Computed values

Na2FeGeF6 (space group P1); r²SCAN+U; ΔHf: -2.54 eV atom⁻¹